Computed values

Y2Pd3Ga4 (Cmce) / r2SCAN meta-GGA / plasma energy ħω_p 3.17 eV / square root of the mean-square Fermi velocity 3.81 ×10⁵ m/s / resistivity–mean free path product (ρλ) 20.5 ×10⁻¹⁶ Ω m² / smallest intraband plasma frequency 2.76 eV / maximum plasma energy ħω_p 3.55 eV / product of resistivity and electron mean free path along the most favourable axis 16.4 ×10⁻¹⁶ Ω m²